Simulation summary

Task: estimate the HSE12s result for Sn4Si4C3Ge5 (P1, No. 1).
Answer: average DOS within approximately ±0.4 eV of the Fermi level 0.060 states/eV per atom

Task: estimate the PBEsol result for the neutral point defect V_Fe in Fe3UB2 (P6/mmm, No. 191) (36-atom host supercell, chemical potentials taken from the elemental phases).
Answer: ΔE_f 2.35 eV

Task: estimate the rVV10 result for Nb2SnTe6 (C2/m).
Answer: E_f -0.28 eV per atom

Q: What does MACE-MPA-0 (machine-learned potential) give for TaMo3Ir8Co4 (Cm)?
A: The average volume per atom is 13.8 Å³/atom.

Q: What does r2SCAN give for Pd7Ca (Fm-3m, No. 225)?
A: The lattice parameter along the a axis is 7.963 Å.

Task: estimate the PBEsol result for the (010) surface of PtPd5Cu6 (Cmmm) (18.9 Å film).
Answer: work function φ 5.19 eV

Q: What does AM05 give for the point defect Ti_V in C15 V2Ta (substituted fraction x = 1/16) (remark: doubtful: it includes the strain energy of another functional's geometry)?
A: The energy of substitution is 0.63 eV.

Task: estimate the r2SCAN result for the (110) surface of Nb3MoRu2 (P4/mmm) (6.7 Å film).
Answer: calculated band gap 0.00 eV